Calculated properties

- Cs2LiAs7 (11-20) (space group R3m): r²SCAN+rVV10 surface energy per unit area 0.27 J m⁻²
- PtGeS (010) (space group Pca2_1): r²SCAN+rVV10 surface energy per unit area 1.01 J m⁻²
- CaNb2O6 (10-11) (space group P-3): DFT-r2SCAN surface energy per unit area 0.76 J m⁻²
- VSi2 (001) (space group Fddd): DFT-r2SCAN surface energy per unit area 2.13 J m⁻²
- BaPt3Zn2 (130) (space group Cmmm): r²SCAN+rVV10 surface energy per unit area 1.36 J m⁻²
- InGaAl2Sb4 (100) (space group I-4): r²SCAN+rVV10 surface energy per unit area 0.83 J m⁻²
- Al4Zr3O12 (310) (space group P4/nbm): DFT-r2SCAN surface energy per unit area 1.38 J m⁻²
- Ca3YO4 (31-1) (space group C2/m): DFT-r2SCAN surface energy per unit area 0.67 J m⁻²
- AuSi2P3 (010) (space group Cc): r²SCAN+rVV10 surface energy per unit area 0.85 J m⁻²
- SrCaSn2O6 (211) (space group Pmc2_1): DFT-r2SCAN surface energy per unit area 1.44 J m⁻²
- Ba2Pd (100) (space group I4_1/amd): DFT-r2SCAN surface energy per unit area 0.36 J m⁻²
- BiV3O9 (10-1) (space group C2/c): r²SCAN+rVV10 surface energy per unit area 0.53 J m⁻²
- Zr4TiSnO12 (001) (space group P2_1): DFT-r2SCAN surface energy per unit area 1.35 J m⁻²
- KAu4Ga6 (001) (space group I4/mmm): DFT-r2SCAN surface energy per unit area 0.51 J m⁻²
- Cs3Hf3Ge3TaO16 (11-20) (space group R3m): DFT-r2SCAN surface energy per unit area 1.17 J m⁻²
- Rb16PdGe7Cl46 (space group I4/mmm), (101) surface: r²SCAN+rVV10 surface energy per unit area 0.17 J m⁻²